GGA-PBE predicts that NiCo2Al3 [P-3m1] has a formation energy from the elements of -0.60 eV atom⁻¹.